ScAlN2 [Pmc21] / PET-MAD-S 1.6 (machine-learned potential) (remark: doubtful: it relaxed to a cell whose proportions differ from the given one's by over 8%) / volume per atom 12.2 Å³/atom